| crystal | space group | system | measured | theory | remark | result |
|---|---|---|---|---|---|---|
| Y6N5F | C2/m | - | - | DFT (r2SCAN) | - | electronic DOS in a window of about ±0.4 eV centered on the Fermi energy 0.203 states/eV per atom |
| Au<sub>5</sub>NiSb | P4/mmm, no. 123 | using the Au<sub>5</sub>NiAs cell parameters | - | DFT (r2SCAN) | - | electronic DOS in a window of about ±0.2 eV centered on the Fermi energy 0.449 states/eV per atom; Voigt–Reuss–Hill shear modulus 31.85 GPa; Young's modulus (Voigt–Reuss–Hill average) 89.56 GPa; C11 189.2 GPa; C12 125.3 GPa; C13 153.8 GPa |
| barium zirconium selenide | I4/mcm, no. 140 | - | - | N12 | - | Voigt–Reuss–Hill shear modulus 26.49 GPa; Young's modulus (Voigt–Reuss–Hill average) 69.55 GPa; C11 91.31 GPa; C12 38.56 GPa; C13 44.77 GPa |
| LaTiAl2O6 | P4/mmm | - | - | DFT (PBEsol) | - | electronic DOS in a window of about ±0.2 eV centered on the Fermi energy 0.247 states/eV per atom; DOS spin polarization near E<sub>F</sub> 99.80 %; maximum spin magnetic moment on a single atom 0.974 μB |
| CrCo<sub>7</sub> | P-6m2, no. 187 | - | - | TM | doubtful: it includes the strain energy of another functional's geometry | formation energy per atom 0.05 eV atom⁻¹ |
| GdCoPbSi<sub>2</sub> | Aem2, no. 39 | under 5 GPa pressure | - | PET-OMat-S (machine-learned potential) | - | volume 18.4 Å^3/atom |
| B<sub>5</sub>SbAs<sub>4</sub> | R3m, no. 160 | - | - | r2SCAN-L | - | calculated smallest direct gap 1.734 eV |
| hcp nickel | P6<sub>3</sub>/mmc, no. 194 | shear strain of +1.5% between the [0001] and [1-100] directions | unstrained Ni (Fm-3m): saturation moment per atom 0.6 μB (bulk) | rMS-RPBEl | - | net magnetization 0.69 μ_B/atom |
| SnPtO<sub>4</sub> | Cmmm, no. 65 | -1.5% (100) biaxial strain | - | DFT (r2SCAN) | - | strain energy per atom 10.09 meV per atom; mean in-plane stress σ<sub>∥</sub> (positive = tensile) -9.708 GPa |
| C<sub>8</sub>H<sub>8</sub>N<sub>2</sub>O<sub>2</sub> | C2/c, no. 15 | under 1.5 GPa pressure | - | PBEsol+D3(BJ) | - | calculated smallest direct gap 2.556 eV |
| K<sub>2</sub>MgI<sub>4</sub> | Cmmm, no. 65 | - | - | hybrid DFT (HSE06) | - | volume 47.1 Å^3/atom |
| Ru<sub>2</sub>NiAl | Fm-3m, no. 225 | -0.5% (001) biaxial strain | - | DFT (r2SCAN) | - | density 9.423 g/cm3; mean nearest-neighbour distance 2.544 Å; shortest Ni–neighbor distance in the first coordination shell 2.544 Å; longest Ni–X distance (X = first-shell neighbor) 2.544 Å; ε<sub>⊥</sub> (normal to the (001) plane) 0.661 % |